Crystal, Case, Theory, Remark, Result
gas-phase reaction Ru(TMM)(CO)2 + CH4 → RuH(CH3)(TMM)(CO)2, tmm: trimethylenemethane, ωB97X-D3(BJ), "a species has a lower, rearranged form", "C-H distance (broken bond, in the product) 2.06 Å; C-H Mayer bond order (broken bond, in the product) 0.13; Ru-C distance (new bond in the product) 2.08 Å; Ru-C Mayer bond order (new bond in the product) 0.95; Ru-H distance (new bond in the product) 1.56 Å; Ru-H Mayer bond order (new bond in the product) 0.82"
reactant complex of the gas-phase abstraction Ir(EtCp)(cod) + CH3 → Ir(cyclo[CH2CH2CHCHCH2CHCHCH])(EtCp) + CH4, "doublet; cod: 1,5-cyclooctadiene", ωB97X-D3(BJ), -, C-H distance (bond that the reaction breaks) 1.10 Å; C-H Mayer bond order (bond that the reaction breaks) 0.94; C-H distance (bond that the reaction forms) 3.09 Å; C-H Mayer bond order (bond that the reaction forms) 0.00
product adduct of Si(OCH3)3(CHCH2CH3) and Si(OH)(OSiH3)3 resulting from the gas-phase reaction between Si(OCH3)3(CH2CH2CH3) and Si(O)(OSiH3)3, "doublet; second reactant: a molecular model of a non-bridging oxygen, which is an Si-O radical; surface modeled: silica", ωB97X-D3(BJ), -, C-H distance (bond that the reaction breaks) 2.97 Å; C-H Mayer bond order (bond that the reaction breaks) 0.00; O-H distance (bond that the reaction forms) 0.98 Å; O-H Mayer bond order (bond that the reaction forms) 0.90
gas-phase abstraction Ir(EtCp)(chd) + CH3 → Ir(cyclo[C(CH2CH2)CHCHCHCH])(chd) + CH4, "chd: 1,3-cyclohexadiene", ωB97X-D3(BJ), -, C-H distance (reacting bond in the first reactant) 1.10 Å; C-H Mayer bond order (reacting bond in the first reactant) 0.97; Hirshfeld charge on the Ir in the first reactant 0.15 e; Hirshfeld charge on the C at the reaction site in the first reactant -0.12 e